First-principles data

tungsten osmium aluminum germanide WOs2Al3Ge2 [P4/mmm]; r2SCAN; ρ: 11.60 g/cm3; ΔE vs. competing phases: 69 meV per atom; cohesive energy (E_coh): 5.64 eV atom⁻¹; Fermi-level density of states: 0.21 per eV per atom
Hg2TeF5 [C2], wavelength: 633, thickness: 10; r2SCAN; minimum plasma energy over polarizations: 0.02 eV; ratio of the two largest principal plasma energies (smaller/larger): 0.99; spectral width of the transparent region above the lowest plasmon frequency: 1.53 eV; optical reflectivity at a wavelength of 633 nm: 38 %; localised surface plasmon Q factor (−ε1/ε2) for 633 nm light: 0.00; L* value: 40
Sc3B3N [Cmcm]; PBEsol; bulk elastic modulus: 178 GPa
InBi intermetallic [P4/mmm], (211)-oriented surface; PBEsol; surface energy: 0.40 J/m^2
yttrium tantalum nitride Y4TaN5 [I4]; r2SCAN; total magnetic moment per atom: 0.00 Bohr magnetons per atom
lithium manganese nickel germanide Li3Mn5Ni5Ge5 [C2]; r2SCAN; E_f: -0.34 eV atom⁻¹
HfNb2Cu intermetallic [P4/nmm], (110)-oriented surface; r2SCAN; surface energy: 2.03 J/m^2
InLa3Po6 [Cmc21], temperature: 900, bands: hse06, carriers: holes, doping: 19; r²SCAN's bands fitted to HSE06's (with spin-orbit coupling); Eg used (HSE06+SOC): 0.54 eV
Ga2SbAs [Pmn21]; r²SCANh; total magnetic moment per atom: 0.00 Bohr magnetons per atom
SiS2F12 [Pnnm], (211) surface; r²SCAN+rVV10; surface energy: 0.28 J/m^2
lithium indium selenide LiInSe2 [Fd-3m]; HSE06; theoretical Eg^dir: 1.86 eV; vs measured: LiInSe2 (orthorhombic, Pna21): band gap = 2.86 eV (direct)
sodium neodymium chloride Na3NdCl6 [R3]; r²SCAN+rVV10; E_f: -2.35 eV atom⁻¹